First-principles data

bond scission of adsorbed AlH3Cl that gives AlH3* and Cl* on iridium (111) | harmonic transition-state theory on r2SCAN+rVV10//rev-vdW-DF2 (remark: the same calculation in rev-vdW-DF2 missed its lab check on barriers; a bond is so stretched that an adsorbate may be little more than its pieces; the barrier may be far too high, as the path may not begin at the reactant's lowest pose) | log10(k1/s⁻¹), forward step, T = 200 °C: -3.0 | log10(k1/s⁻¹), forward step, T = 300 °C: -0.3 | log10(k1/s⁻¹), forward step, T = 400 °C: 1.6 | log10 of the site-normalized backward rate constant in s⁻¹ at unit coverages, 300 °C: 9.5
bond scission of adsorbed CH2C(C)CH2 that gives CH2C(C)CH* and H* on molybdenum (111) | harmonic transition-state theory on RPBE//rev-vdW-DF2 | log10(k1/s⁻¹), forward step, T = 200 °C: 8.7 | log10(k1/s⁻¹), forward step, T = 300 °C: 9.5 | log10(k1/s⁻¹), forward step, T = 400 °C: 10.0 | log10 of the site-normalized backward rate constant in s⁻¹ at unit coverages, 300 °C: 5.6
conversion of surface-bound CH3NC(CH3)(O)NCH3 to Me-amd and atomic oxygen adsorbates on ruthenium (0001), Me-amd: N,N'-dimethylacetamidinate | harmonic transition-state theory on r2SCAN+rVV10//rev-vdW-DF2 (remark: the same calculation in rev-vdW-DF2 missed its lab check on barriers) | log10(k1/s⁻¹), forward step, T = 200 °C: 8.7 | log10(k1/s⁻¹), forward step, T = 300 °C: 9.5 | log10(k1/s⁻¹), forward step, T = 400 °C: 10.1 | log10 of the site-normalized backward rate constant in s⁻¹ at unit coverages, 300 °C: -3.6
the reaction AlH2I* → AlH2* + I* on Al/Rh-terminated RhAl(110) | harmonic transition-state theory on optB88-vdW//rev-vdW-DF2 (remark: the same calculation in rev-vdW-DF2 missed its lab check on barriers; a bond is so stretched that an adsorbate may be little more than its pieces; the barrier may be far too high, as the path may not begin at the reactant's lowest pose; the saddle is mainly another motion than the bond's breaking) | log10(k1/s⁻¹), forward step, T = 200 °C: 6.3 | log10(k1/s⁻¹), forward step, T = 300 °C: 7.3 | log10(k1/s⁻¹), forward step, T = 400 °C: 8.0
the reaction Al(CH3)ClF* → Al(CH3)Cl* + F* on Al-terminated Al3Ti(110) | harmonic transition-state theory on optB88-vdW//rev-vdW-DF2 (remark: the same calculation in rev-vdW-DF2 missed its lab check on barriers) | log10(k1/s⁻¹), forward step, T = 200 °C: 6.9 | log10(k1/s⁻¹), forward step, T = 300 °C: 8.0 | log10(k1/s⁻¹), forward step, T = 400 °C: 8.7 | log10 of the site-normalized backward rate constant in s⁻¹ at unit coverages, 300 °C: 11.5 | log10 of the reactive sticking probability at 300 °C: 0.0
the reaction CN* → C* + N* on Rh(111) precovered with 4.0 C per nm², 1.01 nm² cell | harmonic transition-state theory on optB88-vdW//rev-vdW-DF2 (remark: the same calculation in rev-vdW-DF2 missed its lab check on clean surfaces' barriers; the layer rearranges into a higher form than its reference, and a lower one may exist) | log10(k1/s⁻¹), forward step, T = 200 °C: -8.1 | log10(k1/s⁻¹), forward step, T = 300 °C: -4.6 | log10(k1/s⁻¹), forward step, T = 400 °C: -2.2
SiH2I2* dissociation to SiHI2* + H* on the CoSi2(110) surface exposing both Co and Si | harmonic transition-state theory on RPBE//rev-vdW-DF2 (remark: it probably has a faster way to split; no saddle was found on the path) | log10(k1/s⁻¹), forward step, T = 200 °C: 12.4 | log10(k1/s⁻¹), forward step, T = 300 °C: 12.6 | log10(k1/s⁻¹), forward step, T = 400 °C: 12.8 | log10 of the site-normalized backward rate constant in s⁻¹ at unit coverages, 300 °C: 6.2 | log10 of the reactive sticking probability at 300 °C: -5.1
the reaction CH3N(C)CH3* → CH3N(C)CH2* + H* on W(110) | harmonic transition-state theory on RPBE//rev-vdW-DF2 | log10(k1/s⁻¹), forward step, T = 200 °C: 5.6 | log10(k1/s⁻¹), forward step, T = 300 °C: 6.9 | log10(k1/s⁻¹), forward step, T = 400 °C: 7.7 | log10 of the site-normalized backward rate constant in s⁻¹ at unit coverages, 300 °C: 4.0
SiHOH* → OH* + SiH* on the Si-terminated (10-11) surface of hexagonal MoSi2 | harmonic transition-state theory on rev-vdW-DF2 (remark: this method missed its lab check on barriers) | log10(k1/s⁻¹), forward step, T = 200 °C: 10.6 | log10(k1/s⁻¹), forward step, T = 300 °C: 11.0 | log10(k1/s⁻¹), forward step, T = 400 °C: 11.3 | log10 of the site-normalized backward rate constant in s⁻¹ at unit coverages, 300 °C: 8.7
bond scission of adsorbed BHCl that gives BCl* and H* on cobalt (0001) | harmonic transition-state theory on rev-vdW-DF2 (remark: this method missed its lab check on barriers) | log10(k1/s⁻¹), forward step, T = 200 °C: 13.0 | log10(k1/s⁻¹), forward step, T = 300 °C: 13.1 | log10(k1/s⁻¹), forward step, T = 400 °C: 13.1 | log10 of the site-normalized backward rate constant in s⁻¹ at unit coverages, 300 °C: 10.9
the reaction CH2CNH* → CH2CN* + H* on Cu(111) | harmonic transition-state theory on RPBE//rev-vdW-DF2 (remark: the reactant is unbound in this method, so this means little) | log10(k1/s⁻¹), forward step, T = 200 °C: 10.8 | log10(k1/s⁻¹), forward step, T = 300 °C: 11.5 | log10(k1/s⁻¹), forward step, T = 400 °C: 12.0
CH2NCH* dissociation to CHNCH* + H* on the IrAl(110) surface exposing both Al and Ir | harmonic transition-state theory on RPBE//rev-vdW-DF2 | log10(k1/s⁻¹), forward step, T = 200 °C: 8.8 | log10(k1/s⁻¹), forward step, T = 300 °C: 9.5 | log10(k1/s⁻¹), forward step, T = 400 °C: 10.1 | log10 of the site-normalized backward rate constant in s⁻¹ at unit coverages, 300 °C: 4.8
the reaction CH3CH2C* → CH3CHC* + H* on Si-terminated NiSi2(111) | harmonic transition-state theory on RPBE//rev-vdW-DF2 | log10(k1/s⁻¹), forward step, T = 200 °C: 5.2 | log10(k1/s⁻¹), forward step, T = 300 °C: 6.6 | log10(k1/s⁻¹), forward step, T = 400 °C: 7.6 | log10 of the site-normalized backward rate constant in s⁻¹ at unit coverages, 300 °C: 6.1
TiCl4* + AlI2* ⟶ AlClI2* + TiCl3* step at the Al-terminated γ-TiAl (110) slab | harmonic transition-state theory on RPBE//rev-vdW-DF2 (remark: further bonds break past the saddle) | log10 of the site-normalized forward rate constant in s⁻¹ at unit coverages, 200 °C: 7.3 | log10 of the site-normalized forward rate constant in s⁻¹ at unit coverages, 300 °C: 8.4 | log10 of the site-normalized forward rate constant in s⁻¹ at unit coverages, 400 °C: 9.1
CH3CHCH* dissociation to CH2CHCH* + H* on the NiSi(111) surface exposing both Ni and Si | harmonic transition-state theory on RPBE//rev-vdW-DF2 | log10(k1/s⁻¹), forward step, T = 200 °C: -3.5 | log10(k1/s⁻¹), forward step, T = 300 °C: -0.6 | log10(k1/s⁻¹), forward step, T = 400 °C: 1.4 | log10 of the site-normalized backward rate constant in s⁻¹ at unit coverages, 300 °C: 0.2
the reaction Ti(CH3CH(CH3)O)4(NH2)* → Ti(CH3CH(CH3)O)3(NH2)* + CH3CH(CH3)O* on N/Ti-terminated TiN(100) | harmonic transition-state theory on r2SCAN+rVV10//rev-vdW-DF2 (remark: the same calculation in rev-vdW-DF2 missed its lab check on barriers) | log10(k1/s⁻¹), forward step, T = 200 °C: -1.5 | log10(k1/s⁻¹), forward step, T = 300 °C: 1.1 | log10(k1/s⁻¹), forward step, T = 400 °C: 3.0 | log10 of the site-normalized backward rate constant in s⁻¹ at unit coverages, 300 °C: 0.8
elementary step C2H4_ad → 2 CH2_ad on Si-terminated Mo3Si(110) | harmonic transition-state theory on optB88-vdW//rev-vdW-DF2 (remark: the same calculation in rev-vdW-DF2 missed its lab check on barriers) | log10(k1/s⁻¹), forward step, T = 200 °C: 3.3 | log10(k1/s⁻¹), forward step, T = 300 °C: 5.0 | log10(k1/s⁻¹), forward step, T = 400 °C: 6.2 | log10 of the site-normalized backward rate constant in s⁻¹ at unit coverages, 300 °C: 6.2 | log10 of the reactive sticking probability at 300 °C: -5.4
CH3NCH2* dissociation to CH3NCH* + H* on the Ti5Si3(0001) surface exposing both Si and Ti | harmonic transition-state theory on RPBE//rev-vdW-DF2 (remark: its magnetic state may differ from rev-vdW-DF2's; the program warned about an electronic state) | log10(k1/s⁻¹), forward step, T = 200 °C: 9.1 | log10(k1/s⁻¹), forward step, T = 300 °C: 9.8 | log10(k1/s⁻¹), forward step, T = 400 °C: 10.3 | log10 of the site-normalized backward rate constant in s⁻¹ at unit coverages, 300 °C: -3.3 | log10 of the reactive sticking probability at 300 °C: 0.0
Ta(CH3)* → Ta(CH2)* + H* on the Al-terminated Al3Ta(110) surface | harmonic transition-state theory on optB88-vdW//rev-vdW-DF2 (remark: the same calculation in rev-vdW-DF2 missed its lab check on barriers; the barrier may be too low, as DFT didn't follow the whole path) | log10(k1/s⁻¹), forward step, T = 200 °C: 5.7 | log10(k1/s⁻¹), forward step, T = 300 °C: 6.8 | log10(k1/s⁻¹), forward step, T = 400 °C: 7.6 | log10 of the site-normalized backward rate constant in s⁻¹ at unit coverages, 300 °C: 9.4
reaction Ti(CH3CH(CH3)O)(CH3C(CH3)O)* → Ti(CH3CH(CH3)O)* + CH3C(CH3)O* on Si/Ti-terminated C54-TiSi2(131) (axes a < b < c) | harmonic transition-state theory on rev-vdW-DF2 (remark: this method missed its lab check on barriers; the saddle has no imaginary mode on a rigid slab; the barrier may be too low, as DFT didn't follow the whole path) | log10(k1/s⁻¹), forward step, T = 200 °C: -6.4 | log10(k1/s⁻¹), forward step, T = 300 °C: -2.8 | log10(k1/s⁻¹), forward step, T = 400 °C: -0.3 | log10 of the site-normalized backward rate constant in s⁻¹ at unit coverages, 300 °C: 6.4
CH2C(O)CHC(CH2)O* -> CH2CCHC(CH2)O* + O* on PtSi(011) with Si termination, in the b < a < c setting | harmonic transition-state theory on optB88-vdW//rev-vdW-DF2 (remark: the same calculation in rev-vdW-DF2 missed its lab check on barriers; the barrier may be too low, as DFT didn't follow the whole path) | log10(k1/s⁻¹), forward step, T = 200 °C: -0.4 | log10(k1/s⁻¹), forward step, T = 300 °C: 2.3 | log10(k1/s⁻¹), forward step, T = 400 °C: 4.2
CH3NH* dissociation to CH2NH* + H* on the CoSi(100) surface exposing both Co and Si | harmonic transition-state theory on optB88-vdW//rev-vdW-DF2 (remark: the same calculation in rev-vdW-DF2 missed its lab check on barriers) | log10(k1/s⁻¹), forward step, T = 200 °C: 3.6 | log10(k1/s⁻¹), forward step, T = 300 °C: 5.2 | log10(k1/s⁻¹), forward step, T = 400 °C: 6.3 | log10 of the site-normalized backward rate constant in s⁻¹ at unit coverages, 300 °C: 8.1
the reaction CH3CCHCCH3* → CH3CCH* + CH3C* on Al/Ni-terminated NiAl(110) | harmonic transition-state theory on RPBE//rev-vdW-DF2 | log10(k1/s⁻¹), forward step, T = 200 °C: 5.7 | log10(k1/s⁻¹), forward step, T = 300 °C: 6.9 | log10(k1/s⁻¹), forward step, T = 400 °C: 7.8 | log10 of the site-normalized backward rate constant in s⁻¹ at unit coverages, 300 °C: 2.4
the reaction Al(CH3)3* → Al(CH3)2* + CH3* on Al-terminated RuAl(100) precovered with 6.5 CH3 per nm², 1.07 nm² cell | harmonic transition-state theory on RPBE//rev-vdW-DF2 (remark: the layer rearranges into a higher form than its reference, and a lower one may exist; only an estimate, as no saddle converged; may be too fast, as any rise to the separated fragments isn't counted; the reactant is unbound in this method, so this means little) | log10(k1/s⁻¹), forward step, T = 200 °C: -12.5 | log10(k1/s⁻¹), forward step, T = 300 °C: -8.6 | log10(k1/s⁻¹), forward step, T = 400 °C: -5.8
the reaction Sc(N(CH3)2)2* + H* → Sc(N(CH3)2)* + HN(CH3)2* on Al/Sc-terminated Al3Sc(111) | harmonic transition-state theory on optB88-vdW//rev-vdW-DF2 (remark: the same calculation in rev-vdW-DF2 missed its lab check on barriers; the saddle is only one stage's, and another may be higher; DFT didn't follow the whole path) | log10 of the site-normalized forward rate constant in s⁻¹ at unit coverages, 200 °C: -0.5 | log10 of the site-normalized forward rate constant in s⁻¹ at unit coverages, 300 °C: 2.2 | log10 of the site-normalized forward rate constant in s⁻¹ at unit coverages, 400 °C: 4.0 | log10 of the site-normalized backward rate constant in s⁻¹ at unit coverages, 300 °C: 10.3